Calculated properties

- ordered YSc2Al0.5In0.5N4 (P-1, triclinic): PW91 (remark: doubtful: it includes the strain energy of another functional's geometry) energy of mixing from YSc2InN4 and YSc2AlN4 in the C2/m structure 9.007 meV/atom